HfTaC2 [R-3m, No. 166], -1.5% (0001) biaxial strain by GGA-PBE => a-axis length 3.175 Å, lattice parameter c 31.87 Å, ρ_calc 13.73 g/cm^3, mean nearest-neighbour distance 2.251 Å, minimum first-shell coordination distance d_min of Hf 2.278 Å, maximum distance from Hf to its first-shell neighbors 2.303 Å [lab value: unstrained Ta0.5Hf0.5C (alloy, rock salt, Fm-3m): density 13.6 g/cm³ (X-ray diffraction)]
In3GaP4 [P-43m, No. 215], under uniaxial strain of -1.2% in the [110] direction by PET-OMat-S (machine-learned potential) (remark: without LO-TO splitting) => top zone-centre optical mode 320 cm^-1
IrCu2 [P-3m1, No. 164], -4.5% equibiaxial strain in (0001), other strain components zero by GGA-PBE => mean density of states in a window of roughly ±0.2 eV centred on E_F 0.569 states/eV per atom, energy relative to the unstrained structure 104.5 meV atom⁻¹, ⟨σ_∥⟩ (tension positive) -32.15 GPa
ZrPtSi2 [Pmc21, No. 26] by GGA-PBEsol => ΔH_f -0.66 eV atom⁻¹
RbNa5S6 [Amm2, No. 38], +1.5% (010) biaxial strain by WC => V/N 24.9 Å³/atom
Pt3TeSSe4, nanosheet, -0.8% uniaxial strain along the shortest lattice vector by GGA-PBE => energy relative to the unstrained structure 0.620 meV atom⁻¹, uniaxial stress as force per unit width (positive for tension) -0.525 N/m
SnHf5N8 [R-3m], -3% biaxial strain in the (0001) plane by MACE-MPA-0 (machine-learned potential) => energy relative to the unstrained structure 26.24 meV atom⁻¹, ⟨σ_∥⟩ (tension positive) -10.93 GPa
Zn2ZrTiO6 [C2/m, No. 12], +2% (001) biaxial strain by r²SCAN => energy relative to the unstrained structure 7.148 meV atom⁻¹, ⟨σ_∥⟩ (tension positive) 4.551 GPa